When Ga-site Co in wurtzite gallium(III) nitride in P6₃mc (charge +1, spin 5/2, about C3v symmetry, nucleus: Ga with 4 N at 1.94 to 1.99 Å, 3.2 Å from the atom with the most spin, mean of 3 alike) is calculated with hybrid DFT (HSE06) (remark: the isotropic part lacks core polarization), the ⁶⁹Ga A-tensor eigenvalue of least magnitude is 0.84 MHz, the gallium-69 hyperfine parameter along the principal axis of second-strongest coupling is -3.29 MHz and the ⁶⁹Ga A-tensor eigenvalue of largest magnitude is -3.92 MHz.
When an O atom (bonded to 1 Ga and 2 Zn; 3.84 Å from the defect) at interstitial H (charge +1; as a hydroxyl; nearest metals Zn at 2.4 Å, Ga at 2.4 Å, Ga at 2.5 Å, Zn at 2.6 Å and Ga at 2.7 Å) in amorphous Ga-Zn-O with Ga:Zn = 2:1 is calculated with HSE06 on r2SCAN geometries (remark: such values missed their lab check; a learned potential made the glass), the electric quadrupole coupling constant C_Q of the O-17 nucleus is 5.13 MHz.
When S on C's site next to interstitial H in C in Fd-3m (charge 0, Cs symmetry, local vibrational mode: the 3rd highest of 3, a bend or wag of H across its bond to S) is calculated with DFT (r2SCAN), the KE(defect H)/KE(mode) is 0.94 and the angle between ⟨111⟩ and the displacement of the defect H atom is 19 °.
When a Zn atom (bonded to 4 O at 1.88 to 2.13 Å; 3.4 Å from the defect's centre; 4.0 Å into the amorphous InGaZn4O7 from the interface) at N on O's site with added H (charge +5; spin moment 1 μB; 6.7 Å into the amorphous InGaZn4O7 from the interface) in a stack of a-Al₂O₃ on a-InGaZn₄O₇ is calculated with HSE06 ΔSCF (remark: atoms' shifts narrowly missed their lab check; one small model of the interface; the mean of any spin-split line; includes a wider rearrangement of the stack; an unsure alignment; atoms move off their sites), the Zn 2p binding energy shift relative to the average inside the defect-free amorphous InGaZn₄O₇ is 1.40 eV.